Simulation summary

HSE06-D3(BJ)//r2SCAN+rVV10 gives the etch step (*Si)SiCl3 → *SiCl + SiCl2(g) (SiCl2 leaving; once the site has reacted with 2 HCl) on Cl-terminated Si(100)-(2×1), one Cl per dimer atom (1.18 nm² cell) (remark: r2SCAN+rVV10 missed its lab check on barriers; includes the strain of a crowded layer) an Ea of 1.69 eV and a reverse barrier from the adsorbed products of 0.71 eV. HSE06-D3(BJ)//r2SCAN+rVV10 with a CCSD(T) cluster correction gives the reaction GeCl2(g) + H* → GeHCl2* (insertion in a surface bond) at a surface Ge atom next to Ge on hydrogen-terminated Si(001)-2×1 surface (2.36 nm² cell) (remark: not checked against measurements) an adsorption energy E_ads of the reactant (negative = exothermic) of -0.60 eV and an E(product) − E(separated reactants) of -1.20 eV. DFT (r2SCAN) gives Si_Ga-F_i in wurtzite GaN (charge 0) (remark: such values missed their lab check, which had only other elements) an initial-state Ga 2p BE shift vs. the perfect crystal (avg. of 2 atoms, 2.5 Å from defect center) of 0.03 eV, an initial-state Ga 2p BE shift vs. the perfect crystal (avg. of 2 atoms, 2.7 Å from defect center) of 0.18 eV, an initial-state Ga 2p BE shift vs. the perfect crystal (avg. of 2 atoms, 3.4 Å from defect center) of 0.04 eV, an initial-state chemical shift of the gallium 2p binding energy for one atom 3.5 Å from the centre of the defect, referenced to the perfect lattice of -0.01 eV and an initial-state Ga 2p BE shift vs. the perfect crystal (avg. of 2 atoms, 4.8 Å from defect center) of -0.18 eV. r2SCAN+rVV10 gives AlMe2Cl adsorbed on α-quartz SiO2(0001) with 9.7 geminal silanols per nm² (coverage 0.70 per nm², intact) an E_def,surf of 0.47 eV, an E_def(adsorbate) of 0.34 eV, an interaction energy (E_int) of the distorted fragments, adsorbate and surface of -2.15 eV and a ΔEc,nl on adsorption (nonlocal dispersion term) of -0.31 eV.